[r2SCAN shifted to the HSE06 gap] LiKS₂O₇ [P-1, no. 2]: lowest photon energy with direct absorption coefficient α_dir ≥ 1 μm⁻¹ = 8.81 eV, calculated absorption onset relative to the band gap = 1.05 eV, lowest photon energy with direct absorption coefficient α_dir ≥ 10 μm⁻¹ = 9.50 eV, direct contribution to the absorption coefficient at 589 nm = 0.00 per μm, limiting efficiency of a 0.5-micrometre-thick solar cell based on the direct absorption spectrum = 0.0 %
[r2SCAN] Na₂SrMgP₂O₈ [C2/c, no. 15]: formation energy from the elements = -2.81 eV atom⁻¹
[r2SCAN] RhSmSi₃ [I4mm, no. 107]: unscreened free-carrier plasma energy ħω_p = 4.38 eV, minimum principal-axis bare plasma energy ħω_p,min = 3.93 eV, position of the lowest plasmon resonance = 17.24 eV, solar absorptance at zero transmittance = 42 %, luminous transmittance of a 10 nm thick film = 21 %, energy width ΔE of the hyperbolic window = 0.00 eV
[r2SCAN] IrCoCr₂ [Pmm2, no. 25]: mean Bader atomic volume of chromium = 10.2 Å^3, mean Bader atomic volume of cobalt = 12.7 Å^3, mean Bader atomic volume of iridium = 18.2 Å^3
[r2SCAN] SnPtSb [P2₁/c, no. 14]: Pt 5d PDOS at E_F (states/eV/Pt atom) = 0.12, Sn 5s PDOS at E_F (states/eV/Sn atom) = 0.033, Sn 5p PDOS at E_F (states/eV/Sn atom) = 0.34, Sb 5s PDOS at E_F (states/eV/Sb atom) = 0.024, Sb 5p PDOS at E_F (states/eV/Sb atom) = 0.39
[r2SCAN] AlAuZr₂ [P4/mmm, no. 123]: ħω_p = 4.65 eV, RMS Fermi velocity = 4.36 ×10⁵ m/s, resistivity–mean free path product (ρλ) = 10.9 ×10⁻¹⁶ Ω m², ħω_p,min = 3.57 eV, ω_p,max = 5.11 eV, best-axis ρλ = 8.64 ×10⁻¹⁶ Ω m²
[r2SCAN] Sn₂Ni₃Ba [P6₃/mmc, no. 194]: mean Bader atomic volume of barium = 29.3 Å^3, mean Bader atomic volume of nickel = 14.9 Å^3, mean Bader atomic volume of tin = 25.4 Å^3
[r2SCAN] TiCrN₂ [R-3m, no. 166]: average partial charge on chromium by Bader partitioning = 1.55 e, average partial charge on titanium by Bader partitioning = 1.87 e, average partial charge on nitrogen by Bader partitioning = -1.71 e
[r2SCAN] YNi2Ga2 [I4/mmm]: worst-axis ρ_0λ = 16.4 ×10⁻¹⁶ Ω m²
[r2SCAN] Al₄Y₃Si₆ [P-3m1, no. 164]: L* = 74, a* (CIELAB colour) = 0.00, b* = -1, CIELAB chroma C* = 1
[r2SCAN] SrMg2Ga [P4/nmm]: mean Bader atomic volume of strontium = 22.0 Å^3, mean Bader atomic volume of magnesium = 19.9 Å^3, mean Bader atomic volume of gallium = 47.2 Å^3
[r2SCAN] Au₅Mg₃ [P4/mmm, no. 123]: second-order elastic constant C11 = 107 GPa, second-order elastic constant C12 = 98.1 GPa, second-order elastic constant C13 = 95.8 GPa, second-order elastic constant C33 = 161 GPa, second-order elastic constant C44 = 49.5 GPa, second-order elastic constant C66 = 58.7 GPa